Calculated properties

When Mg$_{4}$H$_{7}$F (Amm2) is calculated with PBE, the hole mass (harmonic mean over directions) is 1.373 m_e.
When Ga$_{5}$AlN$_{6}$ (P3m1) is calculated with LDA, the hole mass (harmonic mean over directions) is 0.527 m_e.
We ran TPSS on GeSi2N4 (R3m) (at 8 GPa) and found that its hole mass (harmonic mean over directions) is 0.856 m_e.
When Ca$_{2}$TiSnO$_{6}$ (P4/mmm) is calculated with SCAN (remark: doubtful), the hole mass (harmonic mean over directions) is 1.138 m_e.
We ran PBEsol on MgZn$_{2}$O$_{3}$ (P3m1) (at 16 GPa) (remark: doubtful) and found that its hole mass (harmonic mean over directions) is 0.670 m_e.
We ran r2SCAN on a sheet of Sn2SeTe (+2% biaxial strain in its plane) (remark: doubtful) and found that its hole mass (harmonic mean over directions) is 0.097 m_e.
When K3Cd2Cl7 (I4/mmm) (-0.75% biaxial strain in the (100) plane) is calculated with PBE (remark: doubtful), the hole mass (harmonic mean over directions) is 1.855 m_e.
We ran PBE on ferroelectric LiTaO$_{3}$ (R3c) (-1.2% biaxial strain in the (0001) plane) (remark: doubtful) and found that its hole mass (harmonic mean over directions) is 1.739 m_e.
When Pb2HfTiO6 (Pmm2) (-1% uniaxial strain along [010]) is calculated with PBEsol, the hole mass (harmonic mean over directions) is 0.487 m_e, the energy relative to the unstrained cell is 0.942 meV/atom and the uniaxial stress, positive in tension is -2.111 GPa.
When LiLa$_{2}$RuO$_{6}$ (P2$_{1}$/c) is calculated with vdW-DF2 (remark: doubtful), the hole mass (harmonic mean over directions) is 2.425 m_e.
We ran optB88-vdW on HfGe$_{2}$TiO$_{8}$ (Pmm2) (+3% uniaxial strain along [010]) (remark: doubtful) and found that its hole mass (harmonic mean over directions) is 3.168 m_e.
We ran GLLB-SC on ordered Ga$_{0.75}$Al$_{0.25}$N (C2/m) (remark: doubtful) and found that its hole mass (harmonic mean over directions) is 0.930 m_e.
When a sheet of WSe2 (+0.5% biaxial strain in its plane) is calculated with r2SCAN, the hole mass (harmonic mean over directions) is 0.411 m_e, the energy relative to the unstrained cell is 0.549 meV/atom and the mean in-plane stress, positive in tension is 0.769 N/m.
When HfSnS$_{4}$ (Cm) is calculated with PBEsol (remark: doubtful), the hole mass (harmonic mean over directions) is 1.378 m_e.
When InGa$_{3}$Se$_{3}$S (P3m1) (+4.5% shear strain between [11-20] and [0001]) is calculated with PBE+D3(BJ), the hole mass (harmonic mean over directions) is 0.203 m_e, the energy relative to the unstrained cell is 1.502 meV/atom and the shear stress is 0.399 GPa.
We ran GLLB-SC on β-tridymite SiO$_{2}$ (P6$_{3}$/mmc) (+1.6% biaxial strain in the (10-10) plane) (remark: doubtful) and found that its hole mass (harmonic mean over directions) is 1.783 m_e.
When Sc2Ge2Te5 (P-3m1) is calculated with GLLB-SC, the hole mass (harmonic mean over directions) is 0.534 m_e.
When Sn5GeSi4 (Imm2) is calculated with PW91, the hole mass (harmonic mean over directions) is 0.079 m_e.
We ran PBE on NaBiTi$_{2}$O$_{6}$ (C2/m) (-2% biaxial strain in the (100) plane) (remark: doubtful) and found that its hole mass (harmonic mean over directions) is 1.702 m_e.
When ordered Si$_{0.5}$Ge$_{0.5}$ (Pm) (+1.6% uniaxial strain along [010], other dimensions held) is calculated with PW91 (remark: doubtful: the gap is so narrow that the bands may be inverted), the hole mass (harmonic mean over directions) is 0.134 m_e.
We ran PBE+U on InCu$_{7}$O$_{4}$ (P2/m) (+1.5% biaxial strain in the (100) plane) and found that its hole mass (harmonic mean over directions) is 0.862 m_e.
When PbPtHfO4 (I4mm) is calculated with rVV10 (remark: doubtful), the hole mass (harmonic mean over directions) is 0.529 m_e.
When ordered W$_{0.25}$Mo$_{0.75}$Te$_{2}$ (Pmm2) is calculated with LDA, the hole mass (harmonic mean over directions) is 1.501 m_e.
When LiSbO$_{3}$ (R$\bar{3}$) (-4.5% biaxial strain in the (11-20) plane) is calculated with PBE (remark: doubtful), the hole mass (harmonic mean over directions) is 3.555 m_e.
When BaCa$_{2}$PAs (P4mm) is calculated with PBEsol (remark: doubtful), the hole mass (harmonic mean over directions) is 0.483 m_e.
When KNiPS$_{4}$ (P4$_{2}$/mnm) is calculated with r2SCAN (remark: doubtful), the hole mass (harmonic mean over directions) is 4.332 m_e.
When CdSnO$_{2}$ (P4/nmm) is calculated with rev-vdW-DF2, the hole mass (harmonic mean over directions) is 0.784 m_e.
We ran rev-vdW-DF2 on Mg$_{4}$ZrSnO$_{8}$ (P2/m) (+3% biaxial strain in the (001) plane) and found that its hole mass (harmonic mean over directions) is 1.395 m_e.
We ran PBE on HfSeS (P3m1) and found that its hole mass (harmonic mean over directions) is 0.306 m_e.
When SnCSi$_{2}$O$_{8}$ (Cmmm) is calculated with PBEsol (remark: doubtful), the hole mass (harmonic mean over directions) is 1.848 m_e.
We ran PBEsol on LiCuIBr (P3m1) (remark: doubtful) and found that its hole mass (harmonic mean over directions) is 0.580 m_e.
We ran PBE on In2Ga3Al3N8 (Cm) (remark: doubtful: the differences between the cells may be largely numerical noise or rounding) and found that its hole mass (harmonic mean over directions) is 0.534 m_e.